## AgS<sub>2</sub>Sc in P-42<sub>1</sub>m
LDA results
computed VBM–CBM gap: 0.66 eV

## TaMoZnPt in Pmmm
PBEsol results
Poisson's ratio (Hill): 0.353
longitudinal sound speed in the polycrystalline material: 4.720 km/s
v<sub>t</sub> (polycrystal): 2.252 km/s
Debye temperature Θ<sub>D</sub> from the average sound velocity: 304.7 K

## LaMgSn in I4/mmm
HSE06 results
lowest optical phonon frequency at Γ (imaginary shown as negative): 65.05 cm⁻¹

## Mg3Pt2Au in P4/mmm
PBEsol results
remark: without LO-TO splitting
maximum zone-center phonon frequency (no LO-TO splitting): 315 cm⁻¹

## As<sub>2</sub>BaSr in P-6m2
OFR2 results
formation energy per atom: -1.18 eV/atom

## NiSbTi in P4/nmm
r2SCAN results
N(E) within ~0.2 eV of E<sub>F</sub>: 0.603 states/eV per atom

## S<sub>4</sub>TeZn<sub>5</sub> in P3m1
r2SCAN results
volume: 21.3 Å³/atom

## PbB2GeO6 in R-3
B3LYP results
lowest optical phonon frequency at Γ (imaginary shown as negative): 83.73 cm⁻¹

## Cd<sub>6</sub>SeTe<sub>5</sub> in Cm
HSE06 results
remark: without LO-TO splitting
maximum zone-center phonon frequency (no LO-TO splitting): 172 cm⁻¹

## Al<sub>5</sub>W in R32
PBEsol results
lowest optical phonon frequency at Γ (imaginary shown as negative): 153.8 cm⁻¹

## AlZn<sub>4</sub> in Cmmm
HSE06 results
remark: without LO-TO splitting
maximum zone-center phonon frequency (no LO-TO splitting): 289 cm⁻¹

## Al3PAsSb in Imm2
PBEsol results
remark: without LO-TO splitting
maximum zone-center phonon frequency (no LO-TO splitting): 401 cm⁻¹